Calculated properties

crystal	case	method	transverse strain in the plane [%]
SnPtS2Se2	two-dimensional crystal, uniaxial strain ε_yy = +0.5%, y in-plane and ⊥ shortest lattice vector	r2SCAN	-0.100
BiSb3Se2Te4	sheet, +0.5% uniaxial strain along a shortest lattice vector	PBEsol	-0.120
MoTe2	two-dimensional crystal, uniaxial ε = +3% along the shortest lattice translation	PBE	-0.792
TiSnS4	two-dimensional crystal, uniaxial ε = +3% along the shortest lattice translation	PBE	-0.823
Sb4S3SeTe2	sheet, +1.2% uniaxial strain in its plane, at right angles to a shortest lattice vector	PBEsol	-0.265
ordered W0.5Mo0.5O3	two-dimensional crystal, uniaxial strain ε_yy = +2%, y in-plane and ⊥ shortest lattice vector	PBE	-0.369
HfPt2SSe5	two-dimensional crystal, uniaxial ε = +1% along the shortest lattice translation	PBE	-0.252
As2Se3	sheet, -0.8% uniaxial strain along a shortest lattice vector	PBEsol	0.197
Ni2PClBr2	sheet, +1.5% uniaxial strain in its plane, at right angles to a shortest lattice vector	PBEsol	-0.036
ordered TiS0.5Se1.5	two-dimensional crystal, uniaxial strain ε_yy = -1.5%, y in-plane and ⊥ shortest lattice vector	LDA	0.275
MoReTe4	two-dimensional crystal, uniaxial ε = +0.8% along the shortest lattice translation	PBEsol	-0.321
Sb2Te3	two-dimensional crystal, uniaxial strain ε_yy = +2%, y in-plane and ⊥ shortest lattice vector	LDA	-0.302